First-principles data

LDA run on monoclinic AlClS (P2_1/m, No. 11), neutral H interstitial, 48-atom cell (remark: doubtful) finished: net spin magnetization integrated over the cell = 0.001 μ_B, maximum site-projected spin moment = 0.000 μ_B
r²SCAN run on Ca2CoTeO6 (P21/c), Sr substituting for Ca, 1 in 8 finished: net spin magnetization integrated over the cell = 12 μ_B, maximum site-projected spin moment = 2.635 μ_B
PBEsol run on orthorhombic InS (Pnnm, No. 58), Fe incorporated on the S sublattice, 1 in 16 (remark: doubtful: it relaxed to a cell whose proportions differ from the given one's by over 8%) finished: net spin magnetization integrated over the cell = 2 μ_B, maximum site-projected spin moment = 2.161 μ_B
TASK run on trigonal BaO6RhSb (P312, No. 149), S incorporated on the O sublattice, 16.7% S finished: net spin magnetization integrated over the cell = 2 μ_B, maximum site-projected spin moment = 1.045 μ_B
PBEsol run on MgZn5SSe5 (Pm), neutral Zn vacancy (site 1 of 5), 24-atom cell (remark: doubtful) finished: net spin magnetization integrated over the cell = 0.169 μ_B, maximum site-projected spin moment = 0.036 μ_B
r²SCAN+rVV10 run on Na2MnTeO6 (R3), V substituting for Mn, 1 in 4 finished: net spin magnetization integrated over the cell = 10 μ_B, maximum site-projected spin moment = 2.629 μ_B
LAK run on triclinic IrLi3O4 (P-1, No. 2), neutral vacancy on the O sublattice (next to 1 Ir and 5 Li), 32-atom cell (remark: doubtful) finished: net spin magnetization integrated over the cell = 0.332 μ_B, maximum site-projected spin moment = 1.187 μ_B
HSE06 run on cubic C (Fd-3m, No. 227), Be at a substitutional site, 1 in 54 (remark: doubtful) finished: net spin magnetization integrated over the cell = 2.002 μ_B
HSE06 run on rhombohedral Cr2GeMnTe6 (R3, No. 146), Sn incorporated on the Cr sublattice (site 1 of 2), 1 in 6 finished: net spin magnetization integrated over the cell = 24.57 μ_B, maximum site-projected spin moment = 4.037 μ_B
PBEsol run on orthorhombic LiHZnCO4 (Pmn2_1, No. 31), P incorporated on the O sublattice (site 3 of 4), 1 in 16 finished: net spin magnetization integrated over the cell = 1 μ_B, maximum site-projected spin moment = 0.248 μ_B
PBEsol run on TlZnCl3 (Cc), Te substituting for Cl (site 2 of 3), 1 in 18 finished: net spin magnetization integrated over the cell = 1 μ_B, maximum site-projected spin moment = 0.404 μ_B
PBEsol run on ZrVO4 (C2/m), neutral Zr vacancy, 36-atom cell finished: net spin magnetization integrated over the cell = 2 μ_B, maximum site-projected spin moment = 0.512 μ_B
HSE12 run on spinel FeLu2S4, Se incorporated on the S sublattice, 1 in 16 finished: net spin magnetization integrated over the cell = 16 μ_B, maximum site-projected spin moment = 3.565 μ_B
HSE06 run on In3Ga4P3As4 (R3m), neutral In vacancy (next to 4 P), 42-atom cell (remark: doubtful) finished: net spin magnetization integrated over the cell = 1 μ_B
r²SCAN run on K3NaFe2O8 (P-3m1), Rh substituting for Fe, 1 in 6 finished: net spin magnetization integrated over the cell = 11 μ_B, maximum site-projected spin moment = 1.339 μ_B
WC run on monoclinic Al5As5In2Sb2 (Cm, No. 8), Pb incorporated on the In sublattice (site 2 of 2), 1 in 6 (remark: doubtful) finished: net spin magnetization integrated over the cell = 0.333 μ_B, maximum site-projected spin moment = 0.076 μ_B